Computed values

PBE gives 4H-SiC [P63mc] (remark: doubtful: it includes the strain energy of another functional's geometry) a total-energy difference E − E_R3m of -0.80 meV atom⁻¹.